Simulation summary

r2SCAN run on amorphous Ga-Zn-O with Ga:Zn = 1:2, O atom (bonded to 2 Ga and 1 Zn; 2.84 Å from the defect) at an O vacancy holding two H (charge 0; as two H on metals; the missing O was bonded to 1 Ga and 3 Zn; nearest metals Ga at 1.8 Å, Zn at 2.1 Å, Zn at 2.2 Å, Zn at 3.1 Å and Zn at 3.2 Å) (remark: such values missed their lab check; a learned potential made the glass; includes a lasting rearrangement of the glass) finished: NQCC C_Q for ¹⁷O = 5.17 MHz, ηQ = 0.15